Simulation summary

Re adatom on free-standing O-doped 1H-WS<sub>2</sub> monolayer (one upper-face S replaced by O) was studied in RPBE on r2SCAN+rVV10 geometries (remark: not checked against measurements; assumes that the spin changes freely; a lower state that displaces an atom of the sheet isn't counted), where its trans-sheet penetration energy barrier measured from the deepest adsorption or binding site equals 3.86 eV.
Within HSE06+rVV10 on r2SCAN+rVV10 geometries, one Pb atom on free-standing monolayer 1T-SnS2 with two S vacancies, one in each face and as close as they can be (remark: not checked against measurements) is found to have a trans-sheet penetration energy barrier measured from the deepest adsorption or binding site of 2.07 eV.
Within HSE06+rVV10 on r2SCAN+rVV10 geometries, one Mn atom adsorbed on 4% biaxially tensile-strained free-standing pristine monolayer 1H-WSe<sub>2</sub> (remark: not checked against measurements; assumes that the spin changes freely) is found to have a trans-sheet penetration energy barrier measured from the deepest adsorption or binding site of 0.92 eV.
lone vanadium adatom on suspended monolayer 1H-MoTe<sub>2</sub> with a molybdenum monovacancy was studied in r2SCAN+rVV10 (remark: not checked against measurements; leaving the opening costs more), where its trans-sheet penetration energy barrier measured from the deepest adsorption or binding site equals 6.06 eV.
one Zr atom on suspended single-layer 1T-TiS<sub>2</sub> with a closest-spaced pair of V_S, one per face was studied in rev-vdW-DF2 on r2SCAN+rVV10 geometries (remark: not checked against measurements; the empty opening is metastable; at its deepest site the atom has taken the place of one Ti, which it pushed off; a lower state that displaces an atom of the sheet isn't counted), where its trans-sheet penetration energy barrier measured from the deepest adsorption or binding site equals 1.48 eV.
Within rev-vdW-DF2 on r2SCAN+rVV10 geometries, one Ag atom on defect-free freestanding single-layer InSe (remark: not checked against measurements) is found to have a trans-sheet penetration energy barrier measured from the deepest adsorption or binding site of 0.74 eV.
Within RPBE on r2SCAN+rVV10 geometries, single Mn atom on freestanding 1H-phase MoSe<sub>2</sub> monolayer with both Se atoms removed from each of two neighbouring columns (remark: not checked against measurements; the path didn't fully converge; assumes that the spin changes freely; leaving the opening costs more) is found to have a trans-sheet penetration energy barrier measured from the deepest adsorption or binding site of 0.55 eV.